CaSr$_4$O$_5$ in I4/m; LAK (remark: doubtful: it includes the strain energy of another functional's geometry); energy of formation: -3.05 eV per atom
GaMoOF$_2$ in P4/mmm; vdW-DF-cx (remark: doubtful); volume: 13.9 Å³ per atom
Al$_3$In$_5$P$_4$Sb$_4$ in R3m, (0001) in-plane biaxial strain of -0.8%; r²SCAN; lattice constant a: 4.264 Å; lattice constant c: 84.80 Å; density: 4.722 g/cm³; mean distance to the nearest neighbour: 2.553 Å; shortest distance from In to its first shell of neighbours: 2.543 Å; longest distance from In to its first shell of neighbours: 2.830 Å
BaAl4O7 in C2/c; rigid-ion Morse (force field) (remark: without LO-TO splitting); top optical phonon: 930 cm⁻¹